Computed values

HISS predicts that Ti on Si's site with added H near the interface of nitrided SiO2 on the polar faces of 4H-SiC (3.1 Å into the 4H-SiC from interface 1, the Si face, (0001), of 4H-SiC against nitrided SiO2) (remark: one site in one model; a metastable level in HSE06; its depth differs with its charge; not checked against measurements) has a (+1/0) charge transition level above the VBM of 4H-SiC of 1.91 eV and a (0/-1) charge transition level above the VBM of 4H-SiC of 1.84 eV.
HSE06 predicts that a vacancy on an O site with F incorporated, near the interface of Al<sub>2</sub>O<sub>3</sub> on 4H-SiC(0001) (0.8 Å into the amorphous Al2O3 from interface 1, the Si face, (0001), of 4H-SiC against Al2O3) (remark: one site in one model; one charge is only metastable; the glass itself may hold the carrier; includes a wider rearrangement of the stack; this method missed its lab check) has a (+1/0) charge transition level above the VBM of 4H-SiC of 3.64 eV.